When orthorhombic CuSrO₂ (Cmcm) (at p = 5 GPa) is calculated with r²SCAN, the cell volume per atom is 13.6 Å^3/atom. We ran r²SCAN on cubic CoRu₂Si (F4̄3m) (using the Fe₂CoSi cell parameters) and found that its mean distance to the closest neighbouring atom is 2.410 Å and its mean Ru-site bond distance (CN = 8) is 2.410 Å. When orthorhombic ordered InP₀.₄Sb₀.₆ (Immm) is calculated with r²SCAN, the cell length a is 4.000 Å, the cell length b is 5.840 Å, the lattice parameter c is 21.61 Å, the mass per unit volume is 6.588 g/cm3, the mean distance to the closest neighbouring atom is 2.830 Å and the shortest P nearest-neighbour distance is 2.668 Å. When orthorhombic PtMn₅ (Pmmm) is calculated with SevenNet-l3i5 (machine-learned potential) (remark: without LO-TO splitting), the highest optical phonon frequency at Γ is 363 cm⁻¹. When monoclinic BiZnAg (C2/m) (+2.4% (010) biaxial strain) is calculated with GGA-PBEsol, the calculated energy gap is 0.00 eV. When orthorhombic Zn₄CoPtScLa (Amm2) is calculated with HSE, the calculated energy gap is 0.00 eV. We ran r²SCAN on CrB-type NbB (Cmcm) and found that its maximum first-shell Nb–neighbour separation r_max is 2.592 Å. When orthorhombic C₅H₃I₂N (Fmm2) (+1.5% [100] uniaxial strain, lateral dimensions fixed) is calculated with DFT-LDA, the calculated energy gap is 3.28 eV. When tetragonal HfZrSi (I4/mmm) is calculated with SCAN, the density of states N(E) averaged over approximately EF ± 0.2 eV is 0.568 states/eV per atom. We ran SevenNet-0 (machine-learned potential) on tetragonal Pd₂Ni₂Fe₇Cu₃ (P4mm) and found that its compression modulus is 170 GPa. When tetragonal HgPb₄SeTe₄ (I4mm) is calculated with HSEsol, the calculated energy gap is 0.00 eV. When trigonal Al₂Cr₃NbC₂ (P3m1) is calculated with r²SCAN, the E_f is -0.17 eV per atom. When Hf2Pd3Si4 (P-3m1) (on the lattice of Hf2Ni3Si4) is calculated with r²SCAN, the mean distance to the closest neighbouring atom is 2.369 Å and the mean first-shell distance at the Pd site is 2.404 Å. When orthorhombic Ni₂PdPt₂Co₃ (Pmmm) is calculated with optB88-vdW, the total magnetic moment per atom is 0.99 μ_B/atom. When tetragonal Al₅Pt₂Ti (I4/mmm) (+1.2% [100] uniaxial strain) is calculated with r²SCAN, the lattice parameter c is 14.80 Å, the mass per unit volume is 7.813 g/cm3, the mean distance to the closest neighbouring atom is 2.594 Å, the shortest Pt nearest-neighbour distance is 2.513 Å, the maximum first-shell Pt–neighbour separation r_max is 2.904 Å and the mean transverse strain ε_trans is -0.285 %. We ran PBEsol+SOC on TiAu2Zn (P4/mmm) (on the lattice of TiAu2Al) and found that its total magnetic moment per atom is 0.22 μ_B/atom.